Simulation summary

ωB97M-V/SMD//B3LYP-D4 gives the fourth transition state in the aqueous cleavage of the Zr-O bond of ZrF3-OZr(OH)3 (a cluster model of ZrO2) by H2O2 (keeping its O-O bond) (3 further explicit waters, etchant at 1 mol/L, a path on which the metal first binds the new group; at this point: Zr-O breaks) a Zr-O Wiberg bond order (bond to the leaving group) of 0.09, an intrinsic atomic orbital charge on the central Zr of 1.85 e and an intrinsic atomic orbital charge on the leaving O of -0.82 e.
ωB97M-V/SMD//B3LYP-D4 predicts that the second transition state in the aqueous cleavage of the Zr-O bond of Zr(OH)3-OZr(OH)3 (a cluster model of ZrO2) by HF2⁻ (1 further explicit water, etchant at 1 mol/L, a path on which the metal first binds the new group; at this point: Zr-F forms) has a Zr-O Wiberg bond order (bond to the leaving group) of 0.84, an intrinsic atomic orbital charge on the central Zr of 1.78 e, an intrinsic atomic orbital charge on the leaving O of -0.85 e and a Zr-F Wiberg bond order (forming bond) of 0.06.